Calculations on a defect pair of an O interstitial and an O interstitial in bixbyite In2O3 (charge -2, C1 symmetry, local vibrational mode: the 2nd highest of 5) with RPBE at r²SCAN's lattice (remark: its lab check passed, but had no case like this) yield a harmonic frequency calculated in the 80-atom host supercell with one k-point of 709 cm-1. Calculations on V(Ni)-mediated Mn(Ni) diffusion in fcc Ni (path: the lowest for long-range travel) with DFT (PBEsol) yield a migration energy barrier of 1.18 eV. With r²SCAN-D4/SMD//B3LYP-D4, we obtain for the breaking of the Sn-O bond in a cluster model of SnO2, Sn(OH)3-OSn(OH)3, on reaction with HF2⁻ in the aqueous phase (4 further explicit waters, etchant at 1 mol/L, a path on which the metal first binds the new group) (remark: this method missed its lab check; includes the metal's uptake of water; the metal may hold too few waters; forms with a further bridge, which can be much lower, were left out) a G(reactant complex) − G(separated reactants) at 25 °C of -114.6 kJ mol⁻¹, an activation free energy ΔG‡ from the isolated reactants to TS1 at 25 °C (H transfer with formation of the Sn-F bond) of -88.3 kJ mol⁻¹, a relative Gibbs energy of intermediate 1 (bond intact, new group other than H2O on the metal center, 25 °C, separated reactants = 0) of -150.0 kJ mol⁻¹, a ΔG‡ of TS2 (Sn–F bond making with H transfer, 25 °C) measured from the separated reactants of -109.3 kJ mol⁻¹, a ΔG of the second intermediate vs. separated reactants (bond intact, new ligand other than H2O on the metal, 25 °C) of -167.9 kJ mol⁻¹ and a Gibbs free energy change from the isolated reactants to transition state 3 (tin–oxygen bond scission) at 25 °C of -112.8 kJ mol⁻¹. Calculations on the etch step Cl2(g) → Cl (on 1 Hf and 1 O) + Cl (on 2 Hf), with the surface's Hf-O formed, and Hf-O parted (Cl2 breaking its Cl-Cl bond) on adsorbate-free m-HfO2(001) (1.06 nm² cell) with r²SCAN+rVV10 (remark: not checked against measurements; the surface is metastable, as it has a lower form) yield an adsorption energy E_ads prior to reaction, with negative values for exothermic adsorption of -0.81 eV and a product energy with respect to the separated reactants of -1.99 eV. With a mean-field microkinetic model on RPBE//rev-vdW-DF2 (worse than guessing on published processes), we obtain for thermal ALD of IrSi on Si-terminated IrSi(011) (b < a < c setting) using IrF6 followed by SiH3N(CH3)2 (doses: 10 Pa for 2 s then 100 Pa for 10 s, with 5 s purges) (remark: this model missed its lab check; some by-products' volatility is assumed; saturation is unsure, as dense layers rebuild the surface; a dose's limit may be the assumed depth at some temperatures; near this end, the deposit may be partly another silicide or the metal) a T_max of the ALD window (temperature scan from 50 to 400 °C) of 400 °C. Calculations on Ru(Me-amd)2(CO)2 adsorbed on Ru(0001) precovered with 5.0 CH3 per nm² (1.59 nm² cell, Me-amd: N,N'-dimethylacetamidinate) with RPBE//rev-vdW-DF2 (remark: the same calculation in rev-vdW-DF2 missed its lab check on clean surfaces) yield an energy of adsorption (negative = exothermic) of 1.70 eV. Calculations on F at a vacancy trap site in Au (No. 225) (vacancies in equilibrium, under 1 bar of F2, if no compound forms) with PBEsol on rescaled r²SCAN geometries (remark: not checked against measurements; it has a very soft mode at the vacancy, so its vibrations are rough; beyond the dilute limit, so only a formal value) yield a log10 of the equilibrium concentration of dissolved F in atoms per host atom at 100 °C of 6.3, a log10 of the equilibrium concentration of dissolved F in atoms per host atom at 400 °C of 2.5 and a log10 of the equilibrium concentration of dissolved F in atoms per host atom at 800 °C of 0.8. Calculations on the originally bare (010) face of alpha-MoO3 after uptake of 3.1 HBr molecules per square nanometer (1.29 nm² cell) with HSE06//r²SCAN+rVV10 (remark: a rebuilt layer, which a real surface needn't reach; the slab may be too thin) yield a change in the vacuum level from the unmodified surface, with potentials aligned deep in the slab of -0.35 eV. Calculations on an In atom (bonded to 6 O at 2.07 to 2.36 Å) (the lower in coupling of 2 such) in amorphous phase of In-Ga-Zn-O with 2:3:1 cation stoichiometry (defect-free, quenched sample 6) with r2SCAN meta-GGA (remark: such values missed their lab check, which had only other elements; a learned potential made the glass) yield a ¹¹⁵In nuclear quadrupole coupling constant (C_Q) of -236 MHz and an electric field gradient asymmetry parameter of 0.60. With optB86b-vdW, we obtain for a bilayer of PtSSe (Se-Pt-S from the bottom) on PtS2 in AbC BcA stacking (sites lettered from the bottom, anions in capitals, strained to a common lattice) (remark: not checked against measurements) an electrostatic potential of the top vacuum region relative to the bottom one of -540.5 mV, a rigid-layer shear mode frequency of 13.6 cm-1 and an out-of-plane rigid-layer mode frequency of 28.8 cm-1. With r²SCAN+rVV10, we obtain for the band of the antisymmetric C-H stretch of CH3 bonded to N (the highest in wavenumber of 3 such; 2 modes per cell) at the reacting site after the step N-H* + Hf(NMe2)4 → N-Hf(NMe2)3* + HNMe2 on a-Si3N4 with NH2 and NH surface densities of 4.3 and 4.3 nm⁻² (1.2 nm² cell) (remark: not checked against measurements; one small patch, and a learned potential made the glass; the product may have lower forms) an IIR per cell (E ⊥ surface) of 0.4 km/mol. With r2SCAN meta-GGA, we obtain for an O atom (bonded to 1 In and 4 Zn; 3.10 Å from the defect) at an O vacancy (charge 0; the missing O was bonded to 2 In and 1 Zn; nearest metals In at 2.0 Å, Zn at 2.3 Å, In at 2.6 Å, Zn at 2.6 Å and In at 3.0 Å) in amorphous phase of In-Ga-Zn-O with 2:1:3 cation stoichiometry (remark: such values missed their lab check; a learned potential made the glass; it may ionize in a larger cell) an electric quadrupole coupling constant C_Q of the O-17 nucleus of -1.73 MHz and an electric field gradient asymmetry parameter of 0.10. With PBEsol ΔSCF on r²SCAN+rVV10 geometries, we obtain for a C atom (in C3H7O; bonded to 3 H and C; one of 2 alike) of reacted acetone (turned into C3H7O (with H from the slab, on Si)) on H/Si(111) (1 ML, one H on each top Si) (coverage 0.87 per nm²) (remark: other products may be lower) a BE(C 1s) relative to E_vac of the surface prior to adsorption (single-line experimental calibration) of 289.45 eV. With DD-r²SCAN, we obtain for the Al vacancy in theta-Al2O3 (on the Al site with 4 O neighbours at a mean 1.77 Å, net spin 2 μB at charge -1 and 1 μB at charge -2, in a metastable form at charge -2) (remark: such values missed their lab check) a spectral width of the emission at T = 0 K (e⁻ capture, initial q = -1) of 0.79 eV and a full width at half maximum of the emission band at 0 K for hole capture at charge -2 of 0.80 eV. Calculations on Mo5Si3 by thermal atomic layer deposition, MoH2Cp2, SiH2Cl2 (AB sequence), on Si-terminated Mo5Si3(110) (doses: 10 Pa for 2 s then 100 Pa for 10 s, with 5 s purges) with a mean-field microkinetic model on rev-vdW-DF2 (worse than guessing on published processes) (remark: this model missed its lab check; the model has no sink for the precursor's carbon, so any that stays limits growth; some by-products' volatility is assumed; no growth of Mo5Si3; that may be false, as this functional puts deposition too far uphill) yield a net per-cycle Mo growth at 100 °C of 0.00 atoms/nm² and a net per-cycle Si growth at 100 °C of 0.00 atoms/nm². With HSE06 on r²SCAN geometries, we obtain for an In atom (bonded to 5 O at 2.04 to 2.23 Å) in amorphous indium-gallium oxide (2:1 In:Ga) (defect-free, quenched sample 6) (remark: such values missed their lab check, which had only other elements; a learned potential made the glass) a ¹¹⁵In nuclear quadrupole coupling constant (C_Q) of 221 MHz. With HSE06//r²SCAN+rVV10, we obtain for an isolated Y adatom on single-layer WS2 (remark: the same calculation in r2SCAN+rVV10 missed its lab check on barriers) an Ed (hopping, easiest direction) of 0.549 eV. Calculations on the reaction H2O(g) → O(surface) + H2(g) on clean GaAs(110) surface after uptake of 8.9 O atoms/nm² (1.35 nm² cell) with RPBE//r²SCAN+rVV10 (remark: r2SCAN+rVV10 missed its lab check on metals; a rebuilt layer, which a real surface needn't reach) yield a mean reaction energy between zero coverage and this coverage of 0.25 eV. Calculations on the gas-phase ion-pair formation e⁻ + MnCp(CO)2(NCMe) → MnCp(CO)(NCMe)⁻ (rearranged) + CO⁺ + e⁻ (NCMe: acetonitrile) with r²SCAN-D4//ωB97X-D3(BJ) (remark: not checked against measurements; the double hybrid and the other functionals disagree; a ground state's spin is unsure) yield a 0 K thermochemical limit for the reaction of 14.85 eV. Calculations on R3m InGaZnO4 with Ta substituted for 4% of the Ga atoms (4.9×10²⁰ cm⁻³) (crystal with Ga and Zn in separate layers, periodic array of neutral dopants, at the undoped r2SCAN lattice, no spin-orbit coupling) with TASK on r²SCAN geometries (remark: not checked against measurements) yield a cell volume times rms matrix element of the dopant potential between conduction states separated by 0.50 Å⁻¹ and lying 0.80 eV from the band edge of 35 eV Å³. With DFT (PBEsol), we obtain for the band of the rock of CH3 bonded to N (mixed with the antisymmetric deformation of CH3 bonded to N; Si-N stretch of N bonded to two C and Si; the highest in wavenumber of 4 such; one mode per cell) at the reacting site after the step O-SiMe3* + SiH(NMe2)3 → O-SiH(NMe2)2* + SiMe3(NMe2) (earlier: SiMe3(NMe2) binds at O-H and loses NMe2 as HNMe2) on α-cristobalite SiO2(101) with 4.9 single silanols per nm² (1.6 nm² cell) (remark: such values missed their lab check in r2SCAN+rVV10; the product may have lower forms) a ν̃_harm of 1286 cm-1. With r2SCAN meta-GGA, we obtain for an extra Na atom in amorphous W50Si20N30 (relaxed from the largest voids, mean over sites) (remark: not checked against measurements; a learned potential made the glass; the glass settled further at some sites) an E_sol (ref. bulk Na) of 0.42 eV. With HSE06 on r²SCAN+rVV10 geometries, we obtain for a freestanding (011)-oriented Hf0.5Zr0.5O2 thin film 8 cation layers thick, cut from the ferroelectric orthorhombic Pca2_1 phase (polar axis c, Hf and Zr in alternate planes, with 1 × (O replaced by NH) on each face per 37 Å² cell) (remark: not checked against measurements; it may have no barrier to the lower form; sensitive to the arrangement of H; only metastable) a vacuum level of the positively polarized surface relative to the negatively polarized surface of -1.21 eV. With ωB97M-V/SMD//B3LYP-D4, we obtain for the intermediate in the aqueous cleavage of the Ge-Ge bond of GeH2(GeH3)-GeH3 (a cluster model of germanium) by F⁻ (1 further explicit water, etchant at 1 mol/L, direct path with no adduct; at this point: with the bond broken and a new group on the center) a Wiberg bond index (WBI) for the Ge-Ge bond to the departing group of 0.12, an intrinsic atomic orbital (IAO) charge on the Ge center of 0.65 e, a net atomic charge of the leaving Ge from IAO population analysis of -0.33 e and a WBI(Ge–F, new bond) of 0.44.